Computed values

According to r²SCAN, Ti4PtNiAl6 (Imm2) has a volume of 15 Å³ per atom.
According to r²SCAN+D3(BJ), Zr2S2TeSe (Pmc21, orthorhombic) has a formation energy per atom of -1.6 eV/atom.
According to revTPSS, ordered Ga0.5Al0.5As (R3m, rhombohedral) has a theoretical VBM–CBM gap of 1.2 eV.
According to PET-OMat-S (machine-learned potential), LaCoAlGa (Cmc21) has a bulk modulus B0 of 74 GPa.
According to r²SCAN, WNb5C3N3 (P3m1, trigonal) has an a-axis length of 2.979 angstrom, a c-axis lattice parameter of 17.21 angstrom, a mass density of 9.118 g/cm^3, an average distance from each atom to its closest neighbor of 2.209 angstrom, a shortest W–neighbor distance in the first coordination shell of 2.172 angstrom and a largest W–ligand distance in the first coordination shell of 2.213 angstrom.
According to vdW-DF-cx, ordered Hf0.25Ti0.75Si (Pmmm, orthorhombic) (uniaxial strain ε = -3% along [100]) has a DOS near EF (about ±0.2 eV) of 0.583 states/eV per atom.
According to PET-OMat-S (machine-learned potential), VPdAu (Pmmm) (-2% uniaxial strain along [001]) has a strain energy of 3.620 meV/atom and an applied uniaxial stress (σ > 0 for tension) of -3.914 GPa.
According to r²SCAN, ε1-Cu3Ge (Pmmn) (+1.6% uniaxial strain along [010]) has a DOS near EF (about ±0.2 eV) of 0.261 states/eV per atom, a strain energy of 0.873 meV/atom and an applied uniaxial stress (σ > 0 for tension) of 1.748 GPa.
According to r²SCAN, AsNi2GaO6 (R3) has a hole effective mass mh* harmonically averaged over directions of 3.184 m_0, a VRH shear modulus G of 94.17 GPa, an aggregate Young's modulus Y (VRH) of 245.6 GPa, a second-order elastic constant C11 of 367.0 GPa and a second-order elastic constant C12 of 163.7 GPa.
At the EAM (force field) level, CuZrMg2 (I4/mmm, tetragonal) shows a VRH shear modulus G of 29.59 GPa, an aggregate Young's modulus Y (VRH) of 79.26 GPa, a second-order elastic constant C11 of 121.0 GPa, a second-order elastic constant C12 of 56.76 GPa, a second-order elastic constant C13 of 75.33 GPa and a second-order elastic constant C33 of 88.16 GPa.
At the r²SCAN level, BiSr2SbO2S3 (P-1, triclinic) (ordered P-1 structure with 60% unlike-atom pairs) shows a volume of 23 Å³ per atom.
According to r²SCAN, La4GePTe2 (P2/m, monoclinic) has a volume of 32 Å³ per atom.